First-principles data

Q: What does DFT (r2SCAN) give for interstitial N diffusion in 3C-silicon carbide [F-43m, No. 216] (path: the lowest for long-range travel, charge +1) (remark: a change of spin could lower the barrier; not checked against measurements)?
A: The lowest eigenvalue of the saddle-point elastic dipole tensor relative to the orientation-averaged ground state (positive for lattice expansion) is -12.0 eV, the intermediate principal value of the saddle-point elastic dipole tensor relative to the orientation-averaged ground state (positive = expansive) is -3.7 eV and the largest principal value of the saddle-point elastic dipole tensor relative to the orientationally averaged ground-state dipole tensor (positive for lattice expansion) is 9.6 eV.